[ωB97X-D3(BJ)] the gas-phase protolysis In(NH2)F2 + NH3 → In(NH2)2F + HF: In-N distance (new bond in the first product) = 2.00 Å, In-N Mayer bond order (new bond in the first product) = 1.11, Hirshfeld charge on the In in the first product = 0.77 e, H-F distance (new bond in the second product) = 0.93 Å, H-F Mayer bond order (new bond in the second product) = 0.97
[B3LYP-D4/C-PCM] the third transition state in the aqueous cleavage of the In-N bond of InCl2(H2O)-NHIn(OH)2(H2O) (a cluster model of InN) by H3PO4, 3 further explicit waters, etchant at 1 mol/L, a path on which the metal first binds the new group; at this point: In-N breaks, In-O breaks and H transfer: In-N distance (bond to the leaving group) = 2.888 Å, magnitude of the imaginary frequency = 132 cm-1
[B3LYP-D4/C-PCM] the second transition state in the aqueous cleavage of the In-N bond of InCl2(H2O)-NHIn(OH)2(H2O) (a cluster model of InN) by H2O2 (keeping its O-O bond), 3 further explicit waters, etchant at 1 mol/L, a path on which the metal first binds the new group; at this point: In-N breaks and 2 H transfers: In-N distance (bond to the leaving group) = 2.875 Å, magnitude of the imaginary frequency = 174 cm-1